Computed values

Within EV93, ZnCdAl2Ga2O8 in C2/m is found to have an effective mass of electrons of 0.30 m_0.